Simulation summary

HSE06 hybrid DFT gives Ti2Al3 (I4/mmm) (remark: doubtful: it includes the strain energy of another functional's geometry) a formation energy of -0.14 eV/atom. r2SCAN meta-GGA predicts that a Re dopant on an Al site (next to 1 N) in Al6C3N2 (R-3m) (sublattice concentration 1/24) has a substitution energy E_sub of 4.25 eV. HSE06 hybrid DFT predicts that a Cu dopant on a Pd site (site 3 of 4) in Pd9NiIn2 (P4/mmm) (sublattice concentration 1/18) (remark: doubtful: it includes the strain energy of another functional's geometry) has a substitution energy E_sub of 0.19 eV. HSE06 hybrid DFT predicts that a neutral Sb monovacancy (site 1 of 4) in Ga5AlSb6 (Pmm2) (supercell size: 24 atoms) has a calculated HOMO-LUMO gap of 0.000 eV. PET-OMat-S (machine-learned potential) predicts that a neutral Fe monovacancy in FePd7 (Fm-3m) (32-site supercell, μ_Fe at the Fe-rich limit) has an E_f of 1.24 eV. DFT-LDA gives the Ag2HgGeSe2Te2 (110) surface (Fmm2) (thickness t = 6.1 Å) (remark: doubtful: the cells may differ in a second way, such as a distortion that only some of them made, so their differences needn't come from the stated change) an electron affinity of 4.54 eV. GGA-PBEsol predicts that the CaAuSb (10-10) surface (P6_3mc) (thickness t = 8.1 Å) has a specific surface energy of 0.97 J/m². optB88-vdW gives La3ScZn4 (P4/mmm) a DOS near E_F (about ±0.4 eV) of 0.984 states/eV per atom. GGA-PBEsol predicts that Ba2CN2BrCl (P1) (remark: doubtful: it relaxed to a cell whose proportions differ from the given one's by over 8%) has a directionally averaged hole effective mass (harmonic mean) of 5.909 m0. HSE06 hybrid DFT gives K2SCl6 (C2/m) a formation energy of -0.96 eV/atom. MACE-MPA-0 (machine-learned potential) predicts that CsCl-type DyCd has a volume per atom of 26.3 Å3/atom. r2SCAN meta-GGA gives the (10-10) surface of TaAs (P63/mmc) (8.7 Å film) a mean nearest-neighbor separation of 2.535 Å, a height difference between the highest and lowest nuclei in the film of 7.894 Å and a smallest interatomic separation of 2.467 Å. HISS gives the RuRh3 (0001) surface (P6_3/mmc) (thickness t = 6.5 Å) (remark: doubtful) a DOS near E_F (about ±0.2 eV) of 0.913 states/eV per atom. GGA-PBEsol predicts that CaMg2Cu4 (I4/mcm) has a lowest Γ-point phonon frequency excluding acoustic modes (imaginary reported as negative) of 71.69 cm-1. r2SCAN meta-GGA predicts that a Mg dopant on a Sc site in Ba3Sc2ZrO9 (P-3m1) (doped with 25% magnesium) has a DOS near E_F (about ±0.4 eV) of 0.898 states/eV per atom. HSE06 hybrid DFT gives the (11-20) surface of YbCuSb (P63mc) (4.5 Å film) (remark: doubtful: this k-mesh is coarse for a metal; 4f levels left out) an electron affinity of 2.90 eV.